Simulation summary

(0001) β-Si3N4 surface, 4.4 Å thick film by GGA-PBE (remark: doubtful: it includes the strain energy of another functional's geometry) => specific surface energy 2.82 J/m² [experimental value: Si3N4 (phase not stated): mean surface energy = 1.8 J/m² (clean powder)]
(010) GeSi2N4 surface (P2_1/m), 5.9 Å thick film by DFT-LDA => specific surface energy 2.74 J/m²
(11-20) In5N2P3 surface (R3m), 7.8 Å thick film by r²SCAN => specific surface energy 0.55 J/m²
HfN (P63/mmc), (10-10) surface, 10.8 Å film by GGA-PBEsol => specific surface energy 2.41 J/m²
(010) MgAl2 surface (Cmmm), 18.9 Å thick film by PET-OMat-S (machine-learned potential) => specific surface energy 0.70 J/m²
(001) MoAl12 surface (Im-3), 11.4 Å thick film by DFT-LDA (remark: doubtful: it includes the strain energy of another functional's geometry) => specific surface energy 1.36 J/m²
(110) Cd3SeS2 surface (Cmc2_1), 18.8 Å thick film by PET-OMat-S (machine-learned potential) => specific surface energy 0.27 J/m²
(11-20) Mg4SeTe3 surface (P3m1), 4.5 Å thick film by r²SCAN+rVV10 (remark: doubtful: it includes the strain energy of another functional's geometry) => specific surface energy 0.40 J/m²
(010) Pt2Mo-type VNi2 surface (Immm), 3.6 Å thick film by MEAM (force field) => specific surface energy 2.46 J/m²
Ga3AlN4 (P3m1), (11-20) surface, 4.7 Å film by MACE-MPA-0 (machine-learned potential) => specific surface energy 1.75 J/m²
(100) Pb4SnSe5 surface (I4/mmm), 6.4 Å thick film by GGA-PBEsol => specific surface energy 0.56 J/m²
(111) La2MnGa6 surface (Fm-3m), 5.1 Å thick film by PW91 (remark: doubtful) => specific surface energy 1.13 J/m²
FeB-type MnB (Pnma), (001) surface, 6.1 Å film by r²SCAN (remark: doubtful: it includes the strain energy of another functional's geometry) => specific surface energy 3.45 J/m²
Ga3AlP2As2 (R3m), (11-20) surface, 3.9 Å film by GGA-PBEsol => specific surface energy 0.64 J/m²
PtAgCuZn (Pmm2), (110) surface, 6.7 Å film by r²SCAN+D3(BJ)-ATM+SOC (remark: doubtful: it includes the strain energy of another functional's geometry) => specific surface energy 1.40 J/m²
(001) TaMoO4 surface (P2_1/c), 9.9 Å thick film by GGA-PBE (remark: doubtful: the cells may differ in a second way, such as a distortion that only some of them made, so their differences needn't come from the stated change) => specific surface energy 0.99 J/m²